Within HSE06 on r2SCAN geometries, an O atom (bonded to 2 In and 2 Zn at 2.02 to 2.19 Å) in a-InGaZnO (In:Ga:Zn = 5:1:6) (defect-free, quenched sample 1) (remark: such values missed their lab check; a learned potential made the glass) is found to have a quadrupole coupling C_Q of ¹⁷O of 2.44 MHz.

Within HSE06 on r2SCAN geometries, an O atom (neighbours Ga at 1.83 Å (which has 4 O), Zn at 1.87 Å (3 O), Zn at 1.97 Å (4 O); 2.94 Å from the defect) at an O vacancy (charge +1; the missing O was bonded to 1 Ga and 2 Zn; nearest metals Zn at 1.6 Å, Ga at 1.8 Å, Zn at 2.4 Å, Ga at 3.2 Å and Zn at 3.4 Å) in amorphous oxide of Ga and Zn in the atomic ratio 1:2 (remark: a learned potential made the glass; this form is never the stable one in HSE06) is found to have a net s spin on the atom (in its PAW sphere) of 0.003 electrons and a net p spin on the atom (in its PAW sphere) of 0.072 electrons.